Simulation summary

HSE06 with spin–orbit coupling run on ZnCdSe (Zn content 87.5%)/Cd₀.₁₈₇₅Mg₀.₈₁₂₅S₀.₇₅Se₀.₂₅ interface on a (110) GaAs substrate finished: electron barrier from the first layer into the second = 0.334 eV, hole barrier from the first layer into the second = 1.023 eV, theoretical first layer's gap = 2.143 eV, theoretical second layer's gap = 3.499 eV
HSE06 with spin–orbit coupling run on AlSb/InAlAs (In content 87.5%) interface on a (001) GaSb substrate finished: electron barrier from the first layer into the second = -1.237 eV, hole barrier from the first layer into the second = 0.230 eV, theoretical first layer's gap = 1.456 eV, theoretical second layer's gap = 0.448 eV
HSE06 with spin–orbit coupling run on Al0.75Ga0.25As/Al0.125Ga0.875As on In0.5Ga0.5P(001) finished: electron barrier from the first layer into the second = -0.185 eV, hole barrier from the first layer into the second = -0.370 eV, theoretical first layer's gap = 1.975 eV, theoretical second layer's gap = 1.421 eV
HSE06 with spin–orbit coupling run on CdSSe (Se content 6.25%)/ZnSTe (Te content 56.25%) interface on a (001) InP substrate finished: electron barrier from the first layer into the second = 0.976 eV, hole barrier from the first layer into the second = -1.071 eV, theoretical first layer's gap = 2.033 eV, theoretical second layer's gap = 1.938 eV
HSE06 with spin–orbit coupling run on GaSb/In₀.₄₃₇₅Al₀.₅₆₂₅As₀.₁₂₅Sb₀.₈₇₅ interface on a (001) GaSb substrate finished: electron barrier from the first layer into the second = 0.341 eV, hole barrier from the first layer into the second = 0.189 eV, theoretical first layer's gap = 0.589 eV, theoretical second layer's gap = 1.119 eV
HSE06 with spin–orbit coupling run on MgS/Ge0.96875Sn0.03125 on GaAs(110) (remark: this method failed a lab check: barrier for electrons) finished: electron barrier from the first layer into the second = -0.577 eV
HSE06 with spin–orbit coupling run on InAlP (In content 81.25%)/InGaAs (In content 43.75%) interface on a (001) InP substrate finished: electron barrier from the first layer into the second = -0.542 eV, hole barrier from the first layer into the second = -0.507 eV, theoretical first layer's gap = 1.676 eV, theoretical second layer's gap = 0.627 eV
HSE06 with spin–orbit coupling run on ZnMgS (Zn content 93.75%)/HgZnS (Hg content 12.5%) interface on a (001) Hg₀.₁₂₅Zn₀.₈₇₅S substrate finished: electron barrier from the first layer into the second = -0.429 eV, hole barrier from the first layer into the second = -0.162 eV, theoretical first layer's gap = 3.360 eV, theoretical second layer's gap = 2.769 eV
HSE06 with spin–orbit coupling run on Ge/MgS0.9375Se0.0625 on Ge(110) (remark: this method failed a lab check: barrier for electrons) finished: electron barrier from the first layer into the second = 0.475 eV
HSE06 with spin–orbit coupling run on In0.6875Ga0.3125P0.4375Sb0.5625/Al0.5625Ga0.4375As0.25Sb0.75 on GaSb(001) finished: electron barrier from the first layer into the second = 0.652 eV, hole barrier from the first layer into the second = -0.051 eV, theoretical first layer's gap = 0.567 eV, theoretical second layer's gap = 1.169 eV
HSE06 with spin–orbit coupling run on InGaP (In content 93.75%)/In₀.₅₆₂₅Al₀.₄₃₇₅As₀.₇₅P₀.₂₅ interface on a (001) In₀.₅Ga₀.₅As substrate finished: electron barrier from the first layer into the second = 0.245 eV, hole barrier from the first layer into the second = -0.130 eV, theoretical first layer's gap = 1.393 eV, theoretical second layer's gap = 1.508 eV
HSE06 with spin–orbit coupling run on In₀.₁₂₅Al₀.₃₇₅Ga₀.₅N/GaN interface on a (0001) GaN substrate finished: electron barrier from the first layer into the second = -0.049 eV, theoretical second layer's gap = 3.223 eV
HSE06 with spin–orbit coupling run on In0.0625Ga0.9375Sb/Al0.125Ga0.875Sb on In0.0625Ga0.9375Sb(001) finished: electron barrier from the first layer into the second = 0.141 eV, hole barrier from the first layer into the second = 0.053 eV, theoretical first layer's gap = 0.478 eV, theoretical second layer's gap = 0.671 eV
HSE06 with spin–orbit coupling run on InPSb (Sb content 12.5%)/Hg₀.₀₆₂₅Cd₀.₉₃₇₅S₀.₅Te₀.₅ interface on a (110) GaSb substrate (remark: this method failed a lab check: barrier for electrons) finished: electron barrier from the first layer into the second = 0.318 eV
HSE06 with spin–orbit coupling run on AlAs0.25Sb0.75/In0.4375Al0.5625As on InP(001) finished: electron barrier from the first layer into the second = -0.289 eV, hole barrier from the first layer into the second = 0.554 eV, theoretical first layer's gap = 1.263 eV, theoretical second layer's gap = 1.528 eV
a dielectric-dependent hybrid with spin–orbit coupling run on PbHfO₃/Sr₀.₅Ca₀.₅Zr₀.₂₅Hf₀.₇₅O₃ interface on a (001) PbSnO₃ substrate (remark: this method failed a lab check: barrier for electrons) finished: electron barrier from the first layer into the second = 1.551 eV